Er2NiAs2 (P63/mmc), (10-14) surface, ending in As over Er
functional: r²SCAN
work function φ: 3.46 eV

tetragonal CrCoPt₂ (P4/mmm, #123), (111) surface plane, CrCoPt₂-terminated, with CrCoPt₂ beneath
functional: r²SCAN
work function φ: 4.92 eV

hexagonal YbPdPb (P-62m, #189), (11-21) surface plane, Pd-terminated, with Pb beneath
functional: r²SCAN
work function φ: 3.99 eV

tetragonal HoFe₂Ge₂ (I4/mmm, #139), (103) surface plane, Fe-terminated, with Ge beneath
functional: r²SCAN
work function φ: 4.10 eV

tetragonal YCr₄Al₈ (I4/mmm, #139), (101) surface plane, terminated by a half-occupied layer of Al, with Al and Cr₂Al₂ beneath
functional: r²SCAN
work function φ: 4.37 eV

cubic Na₁₄LiBa₁₄N₆ (Fm-3m, #225), (100) surface plane, Ba-terminated, with N beneath
functional: r²SCAN
work function φ: 2.37 eV

orthorhombic TmPtSi (Pnma, #62), (100) surface plane, terminated by 2 Tm, with Si beneath
functional: r²SCAN
work function φ: 3.34 eV

TaP (I41md), (103) surface, ending in Ta over TaP
functional: r²SCAN
work function φ: 4.14 eV